Simulation summary

DFT-LDA predicts that ordered YTa0.5Nb0.5O4 (P2) has a hole effective mass mh* harmonically averaged over directions of 1.753 m_0.
RPBE predicts that ordered Sn0.5Ge0.25Si0.25 (P3m1) (at a pressure of 4.5 GPa) has a mean atomic volume of 27.5 A^3/atom.